- IrO4Pt (100) surface in P-42_1m, 9.1 Å slab: PBEsol work function φ 6.81 eV